First-principles data

[r2SCAN meta-GGA] tetragonal CsIF (I4/mmm): length of lattice vector a = 4.396 Å, lattice parameter c = 21.40 Å, ρ_calc = 4.478 g/cm^3, mean nearest-neighbor separation = 2.721 Å, closest atom–atom distance = 2.625 Å